First-principles data

r²SCAN+rVV10 run on BaSrPH (space group P2_1/c), (102) slab finished: γ_surf = 0.6 J/m2
DFT (r2SCAN) run on Rb12WO6 (space group R-3) finished: lowest plasma energy ħω_p over all polarisations = 1.85 eV, intermediate-to-maximum principal plasma frequency ratio = 1, solar absorptivity of a planar surface = 58 %, T_vis (daylight, 10 nm thick film) = 94 %, plasmonic FOM (−Re ε/Im ε) at 633 nm = 0.08, R at 633 nm = 22 %
r²SCAN+rVV10 run on KBeAlAs2 (space group I-4m2) finished: ΔEf = -0.6 eV per atom
DFT (r2SCAN) run on NiAs-type vanadium monotelluride (space group P6_3/mmc), (21-30) slab finished: γ_surf = 1.1 J/m2
DFT (r2SCAN) run on NaLiInBi (space group P4/nmm), (201) slab (remark: perhaps lowered by a distortion) finished: γ_surf = 0.4 J/m2
DFT-PBEsol run on SrCaNi2H6 (space group Fm-3m) finished: K0 = 97 GPa
r²SCAN+U+rVV10 run on V2O5 (space group P21/m), no spin finished: K0 = 54 GPa; vs experiment: V2O5 (Pmmn): bulk modulus 50 GPa
DFT (r2SCAN) run on Cd3Sb2O8 (space group I41/a) finished: atomic volume = 13 Å³ per atom